First-principles data

NiAs-type MoN; PBE; lowest zone-center optical phonon frequency (negative if imaginary) 127.3 1/cm